First-principles data

With r2SCAN, we obtain for LuVO3 (space group Pnma) an E$_{form}$ of -3.27 eV per atom.

Calculations on Al$_{3}$Tc$_{4}$ (space group I4/mmm) with r2SCAN yield a ρ of 8.04 g cm⁻³, an E$_{hull}$ (compound itself excluded from the hull) of 30 meV/atom, an E$_{coh}$ of 5.56 eV per atom and a D(E$_{F}$) of 0.37 per eV per atom.

With r2SCAN, we obtain for a (20$\bar{2}$1)-oriented Al$_{2}$CuAgO$_{4}$ surface (space group P$\bar{6}$m2) (remark: may be polar) a surface energy of 1.30 J/m2.

With r²SCAN+rVV10, we obtain for the (0001) surface of BiAlTeO6 (space group P312) (remark: may be polar) a surface energy of 2.53 J/m2.

Calculations on a (0001)-oriented AlFe$_{3}$Nb$_{2}$ surface (space group P6$_{3}$/mmc) with r2SCAN yield a surface energy of 2.54 J/m2.

With r²SCAN+rVV10, we obtain for CdAg$_{2}$SiO$_{4}$ (space group I$\bar{4}$) a bulk modulus B$_{0}$ of 109 GPa.

With r2SCAN, we obtain for NaTc3P2 (space group C2/m) a net magnetic moment μ of 0.00 Bohr magnetons per atom.

With PBEsol, we obtain for hexagonal GaP a weighted surface energy of the Wulff shape of 0.85 J/m2, an area fraction of the dominant facet family in the Wulff shape of 40.3 % and an equilibrium morphology flatness of 1. When GaP (F-43m) is measured, the surface energy is 2.6 J/m² (single crystal, (100) face, indentation bend fracture).

Calculations on AlGaO$_{3}$ (space group Pna2$_{1}$) with HSE06 yield a net magnetic moment μ of 0.00 Bohr magnetons per atom.

With r2SCAN, we obtain for Au$_{2}$Pd$_{3}$La$_{3}$ (space group P$\bar{6}$2m) a G of 29 GPa and a modulus of elasticity in tension of 78 GPa.

Calculations on Mo$_{2}$VC$_{2}$ (space group R$\bar{3}$m) with r²SCAN, harmonic yield a r2SCAN wavenumber of the lowest Γ-point optical phonon (negative when imaginary) of 108 1/cm, a highest Γ-point phonon frequency without LO-TO splitting (r2SCAN) of 694 1/cm, a lowest r2SCAN phonon frequency at zone-boundary points q = G/2 (negative if imaginary) of 47 1/cm, a largest imaginary phonon frequency (r2SCAN, given as negative, 0 if none) of 0 1/cm, a r²SCAN maximum phonon frequency ω$_{max}$ of 694 1/cm and a first moment of the normalized r2SCAN phonon density of states of 360 1/cm.

Calculations on AlIn$_{3}$O$_{6}$ (space group R$\bar{3}$) with r2SCAN yield a ρ of 6.56 g cm⁻³, an E$_{hull}$ (compound itself excluded from the hull) of 25 meV/atom and an E$_{coh}$ of 4.97 eV per atom.

Calculations on Cd2Sn2Sb3N (space group C2) with r²SCAN+rVV10 yield a ρ of 6.17 g cm⁻³, an E$_{hull}$ (compound itself excluded from the hull) of 130 meV/atom, an E$_{coh}$ of 2.77 eV per atom and a D(E$_{F}$) of 0.01 per eV per atom.

Calculations on a (001)-oriented Pd$_{2}$BaSe$_{4}$ surface (space group P2$_{1}$/m) with BEEF-vdW, on RPBE's structures yield an energy of adsorption E$_{ad}$ of oxygen at the BEEF-vdW level of 1.20 eV, an E$_{ads}$ of CO (BEEF-vdW) of -0.41 eV and a BEEF-vdW adsorption energy difference E$_{ads}$(O) − E$_{ads}$(CO) of 1.61 eV.

With DD-RSH-CAM, as a correction to r²SCAN, we obtain for a (100)-oriented GaZn$_{2}$O$_{2}$N surface (space group Cmc2$_{1}$) an electron affinity χ calculated with DD-RSH-CAM of 3.48 eV and an E$_{vac}$ − E$_{VBM}$ (DD-RSH-CAM, lowest-energy surface) of 6.96 eV.

With r2SCAN, we obtain for Cu$_{2}$K$_{3}$Br$_{6}$ (space group I4/mmm) an E$_{form}$ of -1.26 eV per atom.

Calculations on Co$_{4}$MnTi$_{3}$ (space group R$\bar{3}$m) with r2SCAN yield a G of 98 GPa and a modulus of elasticity in tension of 245 GPa.

With r2SCAN, we obtain for a (101)-oriented Al$_{4}$Ba$_{7}$Ge$_{9}$ surface (space group Fmm2) a surface energy of 0.62 J/m2.

Calculations on a (100)-oriented Ni$_{21}$U$_{2}$B$_{6}$ surface (space group Fm$\bar{3}$m) (treated as non-magnetic) with RPBE yield a surface energy of 2.00 J/m2.

With HSEsol, we obtain for V$_{2}$In$_{2}$O$_{7}$ (space group Cm) a volume of 13.0 Å³ per atom.

Calculations on δ-WO$_{3}$ with HSE06 yield a calculated minimum direct band gap of 2.99 eV. In the lab, WO3 (P-1) shows a band gap of 2.6 eV (δ (triclinic), before transition to ε phase near -40 C).

With r2SCAN, we obtain for the (001) surface of Nb5GaSn2 (space group I4/mcm) a work function Φ of 3.87 eV.

Calculations on CdK$_{6}$Br$_{8}$ (space group Fm$\bar{3}$m) with HSE06 yield a calculated band gap of 4.66 eV.

Calculations on a neutral missing oxygen atom in ZrGe$_{2}$O$_{6}$ (space group Pbcn) (O-rich) with r2SCAN yield a defect formation energy of 4.63 eV.